DFT results

Within BEEF-vdW, cobalt replacing nickel in MgTiNi4 (F-43m) (substituted fraction x = 1/16) is found to have a ΔE_sub of 0.30 eV.

Within DFT (r2SCAN), lead replacing gallium in Zr2GaSb3 (P-4m2) (substituted fraction x = 1/4) is found to have a ΔE_sub of 1.05 eV.

Within hybrid DFT (HSE06), Ga substituting for Al in L12 TiAl3 (Pm-3m) (1 in 48) (remark: doubtful: it includes the strain energy of another functional's geometry) is found to have a ΔE_sub of 0.04 eV.

In substituting for Au in NbAu2 (P6/mmm) (1 in 18) was studied in hybrid DFT (HSE06) (remark: doubtful), where its ΔE_sub equals 0.54 eV.

Cd substituting for Zn (next to 4 Hf, 4 Y and 3 Zn) in Y2Hf3Zn2 (R3m) (1 in 8) was studied in r²SCAN+D3(BJ)-ATM+SOC (remark: doubtful: it includes the strain energy of another functional's geometry), where its ΔE_sub equals 0.32 eV.

Sodium replacing silicon in A15 trichromium silicide (substituted fraction x = 1/8) was studied in hybrid DFT (HSE06), where its ΔE_sub equals 7.44 eV.

Antimony replacing mercury in hexagonal mercury monoxide (substituted fraction x = 1/12) was studied in r²SCAN+rVV10 (remark: doubtful), where its ΔE_sub equals -0.64 eV.

Within optB86b-vdW, sulfur replacing oxygen in antiperovskite Ba3SnO (substituted fraction x = 1/8) (remark: doubtful: it includes the strain energy of another functional's geometry) is found to have a ΔE_sub of 2.44 eV.